First-principles data

non-crystalline Ga2O3, O atom (bonded to 3 Ga; 3.81 Å from the defect) at interstitial H (charge +1; as a hydroxyl; nearest metals Ga at 2.4 Å, Ga at 2.5 Å, Ga at 2.7 Å, Ga at 3.1 Å and Ga at 3.3 Å) by LAK on r2SCAN geometries (remark: such values missed their lab check; a learned potential made the glass; includes a lasting rearrangement of the glass) => quadrupole coupling C_Q of ¹⁷O 4.78 MHz
In-Ga-Zn oxide (amorphous, 3:2:1 metal atomic ratio), O atom (bonded to 3 In and 1 Zn; 2.73 Å from the defect) at an O vacancy (charge 0; the missing O was bonded to 3 In and 1 Ga; nearest metals Ga at 1.4 Å, In at 1.8 Å, In at 2.3 Å, In at 2.9 Å and Ga at 3.7 Å) by r²SCAN (remark: such values missed their lab check; a learned potential made the glass; the structure isn't a minimum in HSE06) => quadrupole coupling C_Q of ¹⁷O 4.03 MHz, field-gradient asymmetry η 0.56
In-Ga-Zn oxide (amorphous, 2:1:1 metal atomic ratio), O atom (bonded to 2 In, 1 Ga and 1 Zn at 2.02 to 2.22 Å), defect-free, melt-quenched sample 4 by r2SCAN with semicore states (remark: such values missed their lab check; a learned potential made the glass) => quadrupole coupling C_Q of ¹⁷O -1.17 MHz
amorphous In-Zn oxide (In:Zn = 2:1), O atom (bonded to 2 In and 2 Zn; 3.39 Å from the defect) at an O vacancy (charge 0; the missing O was bonded to 3 In; nearest metals In at 1.4 Å, In at 2.1 Å, In at 2.4 Å, In at 3.3 Å and In at 3.3 Å) by HSE06 on r2SCAN geometries (remark: such values missed their lab check; a learned potential made the glass) => quadrupole coupling C_Q of ¹⁷O 2.63 MHz